formula & case & method & remark & removal energy (at the easiest site found, with any ligands taken from the surface) [eV] \\
\hline
HCl-dosed hydroxylated m-HfO₂(001), 7.6 bridging OH/nm² before dosing and 7.6 HCl/nm² adsorbed & removal of one surface atom as H2O(g), lateral cell area of 1.05 nm² & rev-vdW-DF2//r2SCAN+rVV10 & not checked against measurements; an upper bound & 1.51 \\
Ru(0001) surface with a (2×2) quarter-monolayer oxygen overlayer at hcp sites and 7.9 subsequently adsorbed chlorine atoms per nm² & removal of one surface atom as RuCl(g), lateral cell area of 1.01 nm² & r2SCAN+rVV10 & not checked against measurements; an upper bound & 6.51 \\
Si(100) 2×1 with both atoms of every dimer bearing one H, and Br in place of 6.8 H per nm² & removal of one surface atom as SiBr(g), lateral cell area of 1.18 nm² & RPBE//r2SCAN+rVV10 & not checked against measurements; an upper bound & 4.83 \\
initially bare Al(111), after adsorbing 10.9 I per nm² & removal of one surface atom as AlI3(g), 0.83 nm² cell & r2SCAN+rVV10 & not checked against measurements; a rebuilt layer, which a real surface needn't reach; an upper bound & 0.58 \\